[r²SCAN] 4H-silicon carbide, vacancy-assisted diffusion of substitutional B on C sites, singly negative (remark: this method missed its lab check): migration barrier (within the (0 0 1) plane) = 4.20 eV
[HSE] HfO2 [Pca21], Fe migration by the interstitial mechanism, polar orthorhombic, charge +3, unpaired electrons: 1 (remark: If the spin changes on the way, to 5 unpaired electrons, the barrier in r2SCAN could be as low as 2.20 eV; If the spin changes on the way, to 5 unpaired electrons, the barrier in HSE06 could be as low as 2.04 eV; If the spin changes on the way, to 3 unpaired electrons, the barrier in r2SCAN in the smaller cell could be as low as 2.30 eV): migration barrier (along [0 0 1]) = 3.30 eV